First-principles data

We ran r2SCAN+U on trigonal CoF2 (P-31m, No. 162) and found that its density ρ is 4.69 g/cm^3 and its E_compound − E_competing phases is 31 meV atom⁻¹. In experiments on CoF2 (P42/mnm), the density is 4.46 g/cm³ (298 K).

We ran PBE on monoclinic FeCoSi2 (P2_1, No. 4) and found that its density ρ is 6.44 g/cm^3, its E_compound − E_competing phases is 3 meV atom⁻¹, its cohesive energy Ec is 5.32 eV per atom and its density of states at the Fermi energy is 0.14 per eV per atom.

When Na3Cu2Fe2O8 (Pm) is calculated with r2SCAN+U, the density ρ is 4.41 g/cm^3, the E_compound − E_competing phases is 77 meV atom⁻¹ and the density of states at the Fermi energy is 0.39 per eV per atom.

When tetragonal MnAlSi (P4/nmm, No. 129) is calculated with r²SCAN, the density ρ is 4.37 g/cm^3, the E_compound − E_competing phases is 10 meV atom⁻¹, the cohesive energy Ec is 4.11 eV per atom and the density of states at the Fermi energy is 0.30 per eV per atom.

When rhombohedral Rb2BaMo2O8 (R-3m, No. 166) is calculated with r²SCAN, the density ρ is 4.41 g/cm^3 and the cohesive energy Ec is 5.39 eV per atom.

We ran r²SCAN on cubic TiFe4P12 (Im-3, No. 204) and found that its density ρ is 4.66 g/cm^3, its E_compound − E_competing phases is 140 meV atom⁻¹, its cohesive energy Ec is 4.12 eV per atom and its density of states at the Fermi energy is 0.25 per eV per atom.

We ran r²SCAN on orthorhombic TlAg4CuSe3 (Aem2, No. 39) and found that its density ρ is 8.07 g/cm^3, its E_compound − E_competing phases is 23 meV atom⁻¹ and its cohesive energy Ec is 2.97 eV per atom.

We ran r2SCAN+rVV10 on orthorhombic Cs4PdBr2 (Cmmm, No. 65) and found that its density ρ is 3.54 g/cm^3, its E_compound − E_competing phases is 117 meV atom⁻¹ and its cohesive energy Ec is 2.57 eV per atom.